Calculated properties

When HfIrSi in P-62m is calculated with DFT-LDA, the density of states within about 0.2 eV of the Fermi level is 0.477 states/eV per atom.

When VMnFeIn in No. 216 is calculated with DFT (PBEsol) (remark: doubtful), the net magnetic moment is 0.24 μB/atom.